First-principles data

| Formula | Space group | Case | Theory | Adsorption energy of whole CH4 in r2SCAN [eV] |
|---|---|---|---|---|
| (001) LuYIr8B8 surface | P-4m2 | - | r²SCAN | -0.26 |
| Y2Ir | Pnma | (010) surface | r²SCAN | -0.15 |
| (10-11) LiLaTl surface | P-6m2 | - | r²SCAN | -0.12 |
| Sc36Co13In5 | C2/m | (010) surface | r²SCAN | -0.16 |
| Cs2GeTe4 | Pnma | (101) surface | r²SCAN | -0.10 |
| CuSe2 | Pnnm | (101) surface | r²SCAN | -0.07 |
| Y2Rh2Si | Immm | (100) surface | r²SCAN | -0.11 |
| (110) Sc4TiCo5 surface | P4/mmm | - | r²SCAN | -0.18 |
| GdOs2Al2B | P4/mmm | (001) surface | r²SCAN | -0.22 |
| Ca6Ga7O16 | I-43d | (100) surface | r²SCAN | -0.27 |
| (10-10) LiBaP surface | P63/mmc | - | r²SCAN | -0.15 |
| (11-20) Sr4RuO6 surface | R-3c | - | r²SCAN | -0.18 |
| (001) BaLaSn surface | I4/mmm | - | r²SCAN | -0.11 |
| (0001) MgNi3Rh3P4 surface | P-6m2 | - | r²SCAN | -0.18 |
| (310) SrCu4Sn2 surface | I4/mcm | - | r²SCAN | -0.24 |
| (11-21) PrAg2Zn3 surface | P6/mmm | - | r²SCAN | -0.28 |
| (114) HfMn2Ga5 surface | I4/mmm | - | r²SCAN | -0.09 |